According to DFT (r2SCAN), an O atom (bonded to 2 In, 1 Ga and 1 Zn; 3.00 Å from the defect) at interstitial H (charge +1; as a hydroxyl; nearest metals Ga at 2.4 Å, Ga at 2.6 Å, Zn at 2.6 Å, Zn at 2.9 Å and Ga at 3.0 Å) in amorphous InGaZnO<sub>4</sub> with a low mass density of 5.53 g cm⁻³ (remark: such values missed their lab check; a learned potential made the glass) has a nuclear quadrupole coupling constant C_Q of ¹⁷O of -1.11 MHz and a quadrupole asymmetry parameter η of 0.50.